Al2AsN in Cm, (010) surface, 8.9 Å film by GGA-PBEsol => conduction band minimum below the vacuum level 3.94 eV
Fe1 Mo2 O8 Rb1 in P-3m1, (10-10) surface, t_film = 4.9 Å by PBEsol+U (remark: doubtful: it includes the strain energy of another functional's geometry) => surface energy σ 2.10 J/m²
Ge2SiN4 in R3m, Al substituting for Si (6-fold site), 1 in 4 by GGA-PBEsol (remark: doubtful: the moment doesn't fit the electron count, so bands are partly filled on this k-mesh) => total spin moment per cell 0.866 μ_B, maximum spin magnetic moment on a single atom 0.063 μ_B
PtInGa in F-43m by PET-OMat-S (machine-learned potential) => ΔH_f -0.48 eV per atom